Crystal; Symmetry; System; Theory; K_0 [GPa]
tetragonal In2AgNaSe4; I-4; superlattice period 1 + 1; PET-OMat-S+D3(BJ) (machine-learned potential); 39